DFT results

Within HSE06 on r2SCAN geometries, an In atom (bonded to 6 O; 3.90 Å from the defect) at an O vacancy holding one H (charge +1; as H on metal; the missing O was bonded to 3 In and 1 Ga; nearest metals In at 2.1 Å, Ga at 2.2 Å, In at 2.2 Å, In at 2.5 Å and In at 3.4 Å) in amorphous In-Ga oxide (In:Ga = 3:1) (remark: such values missed their lab check, which had only other elements; a learned potential made the glass; the sign means little, as η is near 1) is found to have an indium-115 quadrupolar coupling C_Q of -197 MHz.

Within LAK on r2SCAN geometries, an In atom (bonded to 4 O at 2.03 to 2.11 Å) in amorphous oxide of In and Zn in the atomic ratio 5:1 (defect-free quenched configuration #6) (remark: such values missed their lab check, which had only other elements; a learned potential made the glass) is found to have an indium-115 quadrupolar coupling C_Q of 204 MHz.